DFT results

Task: estimate the r²SCAN result for orthorhombic Ru2BC3 [Fmm2].
Answer: calculated energy gap 0.00 eV